transition-state theory on ωB97M-V//r²SCAN+rVV10 gives the reaction O-TaCl4* + Si2H6 → O-TaHCl3* + SiH2(SiH3)Cl (ligand swap with a co-reactant; following O-H* + TaCl5 → O-TaCl4* + HCl; the grafted Ta is bonded to one O and one OH of the surface) on hydroxylated (101) surface of α-cristobalite SiO2, 4.9 OH nm⁻², all single silanols (1.63 nm² surface cell) (remark: not checked against measurements) a log10 of the reaction rate per free site in s⁻¹ from the gas at 1 Torr and 100 °C of -7.3, a log10 of the reaction rate per free site in s⁻¹ from the gas at 1 Torr and 200 °C of -5.4, a log10 of the reaction rate per free site in s⁻¹ from the gas at 1 Torr and 300 °C of -4.1, a log10 of the reaction rate per free site in s⁻¹ from the gas at 1 Torr and 400 °C of -3.2, a log10 k_ads→TS (k in s⁻¹) at 100 °C of -3.2 and a log10 k_ads→TS (k in s⁻¹) at 200 °C of 0.0.
transition-state theory on RPBE//r²SCAN+rVV10 gives the reaction NH3(g) → NH2* + H* (dissociative adsorption) at neighbouring atoms of two dimers in one row (bare Si and bare Si) on clean Si(001)-2×1 (2.36 nm² cell) (remark: r2SCAN+rVV10 missed its lab check on barriers; the path was followed in a higher electronic state) a log10 of the reaction rate per free site in s⁻¹ from the gas at 1 Torr and 600 °C of 2.3, a log10 of the reaction rate per free site in s⁻¹ from the gas at 1 Torr and 800 °C of 2.3, a log10 of the reaction rate per free site in s⁻¹ from the gas at 1 Torr and 1000 °C of 2.3, a log10 k_ads→TS (k in s⁻¹) at 400 °C of 5.8, a log10 k_ads→TS (k in s⁻¹) at 600 °C of 7.4 and a log10 k_ads→TS (k in s⁻¹) at 800 °C of 8.4.